At the r2SCAN meta-GGA level, an As_{Si} center in A15 V3Si (As doping level: 25%) (remark: doubtful) shows a density of states N(E) averaged over approximately EF ± 0.4 eV of 0.980 states/eV per atom. According to DFT (PBE), a Bi_{S} center in ZnS (P3m1, No. 156) (1 of 18 replaced) has a substitution energy E_sub of 3.69 eV. At the revPBE level, Pt (remark: doubtful) shows a density of states N(E) averaged over approximately EF ± 0.4 eV of 1.585 states/eV per atom. At the PET-OMat-S (machine-learned potential) level, an I_{Te} center in a sheet of TiSeTe (1 of 12 replaced) shows a substitution energy E_sub of -0.28 eV. According to r2SCAN meta-GGA, fluorite-type CoSi2 (Fm-3m, No. 225) has a density of states N(E) averaged over approximately EF ± 0.2 eV of 0.324 states/eV per atom and an average Fermi velocity of 7.873 10⁵ m/s. According to DFT (PBEsol), WSiC2 (P3m1, No. 156) (remark: without LO-TO splitting) has a top zone-centre optical mode of 780 cm-1. According to DFT (PBEsol), the (010) facet of Si2N2O (Cmc21, No. 36) (5.5 Å thick film) has a surface energy σ of 2.16 J/m². At the r2SCAN meta-GGA level, Te substituting for Se (next to 3 Cd and 1 Zn) in CdZnSe2 (P3m1) (1 in 16) shows a substitution energy E_sub of 0.76 eV. At the PBE0@PBE level, the (010) facet of m-HfO2 (10.3 Å thick film) shows a calculated energy gap of 4.01 eV. In experiments on bulk HfO2 (monoclinic, P21/c), the band gap is 5.7 eV. According to DFT (PBE), ordered Sr0.5Ca0.5HfO2F2 (Pm, No. 6) has a ρ of 6.634 g/cm³, an average nearest-neighbour interatomic distance of 2.170 angstrom, an a-axis lattice constant of 6.496 angstrom, a unit-cell parameter b of 3.744 angstrom, a c-axis length of 6.789 angstrom and a conventional unit-cell parameter β of 108.7 degrees. According to DFT (PBEsol), Na3Ag2Cl5 (Immm, No. 71) (remark: doubtful) has a directionally averaged hole effective mass (harmonic mean) of 1.165 m0. According to GFN1-xTB (tight binding), Si3C (Imm2, No. 44) has a density of states N(E) averaged over approximately EF ± 0.4 eV of 0.144 states/eV per atom. At the DFT (PBE) level, Sc3AlN (Pm-3m) shows a density of states N(E) averaged over approximately EF ± 0.4 eV of 0.428 states/eV per atom. According to DFT-LDA, ordered SrHf0.75Zr0.25O3 (P4/m, No. 83) (remark: doubtful: it includes the strain energy of another functional's geometry) has a formation enthalpy of -3.71 eV atom⁻¹. At the WC level, Pb3Si2C3 (P3m1, No. 156) shows a density of states N(E) averaged over approximately EF ± 0.2 eV of 0.198 states/eV per atom. At the r2SCAN+D3(BJ) level, a sheet of ZrSSe (P3m1) (3 layers) shows a cleavage energy Ecl of 0.36 J/m².